Calculated properties

Within r²SCAN, hexagonal SnAu (space group P6₃/mmc, hexagonal) (NiAs-type phase, under pure shear stress on (0001) along [11̄00]) is found to have a distance between the Au-Sn neighbours that the load stretches most (at 0% shear strain) of 2.880 Å, a distance between the Au-Sn neighbours that the load stretches most (at 1.4% shear strain) of 2.897 Å, a distance between the Au-Sn neighbours that the load stretches most (at 3.5% shear strain) of 2.925 Å, a distance between the Au-Sn neighbours that the load stretches most (at 7% shear strain) of 2.983 Å, a distance between the Au-Sn neighbours that the load stretches most (at 10.5% shear strain) of 3.059 Å and a distance between the Au-Sn neighbours that the load stretches most (at 12.2% shear strain) of 3.107 Å.